Simulation summary

silanol-terminated alpha-cristobalite SiO₂ (101) surface, 4.9 OH nm⁻², all single silanols, etch step (*O)3Si(OH) + HF(g) + HF(g) → (*O)2SiF(OH) + *OH + HF(g) (HF breaking the Si-O back bond, with a second HF as the proton's relay), 1.63 nm^2 surface supercell; ωB97M-V//r2SCAN+rVV10 (remark: not checked against measurements); combined adsorption energy of the two reactant molecules before reaction (negative = exothermic): -1.20 eV; net reaction energy including product desorption, relative to the separated reactants: 0.04 eV; ΔE_rxn (separated reactants → separated products, most favourable site found): -0.41 eV; ΔE_rxn (separated reactants → adsorbed products, before desorption): -0.49 eV